Calculated properties

compound  space group  case  theory  remark  result
LaYO3 (lanthanum yttrium oxide)  P21/m, no. 11  neutral vacant oxygen site (VO) (next to 3 La and 1 Y), 30-atom cell  LDA  -  mean outward relaxation of the nearest neighbours around the defect 0.047 Å; largest displacement of a host atom 0.108 Å
ordered NiGe0.25Si0.75  R3, no. 146  -  r2SCAN  -  calculated electronic band gap 0.00 eV
InSe (indium monoselenide)  R3m, no. 160  -  PET-MAD-S 1.6+D3(BJ) (machine-learned potential)  -  cell volume per atom 29.2 Å³ per atom
RhSi (rhodium silicide)  P21/c, no. 14  (001) surface, 10.2 Å film  PBE  -  near-Fermi-level density of states (DOS, window half-width ≈ 0.2 eV) 0.331 states/eV per atom
Tl5InI6  -  sheet  HSE06  doubtful  VBM depth below vacuum 5.34 eV
AgAl3  Cmmm  neutral Al vacancy (next to 2 Ag and 10 Al), 32-atom cell, Ag-rich  SCAN  doubtful: it includes the strain energy of another functional's geometry  defect formation enthalpy ΔHf 0.65 eV
BiSb3Se2Te4  Cm  -  PET-OMat-S (machine-learned potential)  -  cell volume per atom 33.6 Å³ per atom
GdKOSe  R3m, no. 160  -  SevenNet-l3i5 (machine-learned potential)  without LO-TO splitting  highest optical phonon frequency at Γ 329 cm⁻¹
ordered GaSe0.75S0.25  P3m1, no. 156  substitutional silicon on the gallium site (SiGa) (site 3 of 4), 25% Si  PBE0  -  calculated energy gap between occupied and unoccupied states 0.000 eV
β-Si3N4  P63/m  neutral N vacancy (site 1 of 2), 28-atom cell  LDA  -  total magnetization of the cell 1 μB; largest local spin magnetic moment μ_spin 0.260 μB
WNbTe4  P-6m2, no. 187  neutral tellurium on the niobium site (TeNb), 24-atom cell, from the pure elements  PBE  doubtful: it includes the strain energy of another functional's geometry  defect formation enthalpy ΔHf 3.29 eV
In3PAsSb  Cm, no. 8  (010) surface, 4.4 Å film  LDA  -  VBM depth below vacuum 5.24 eV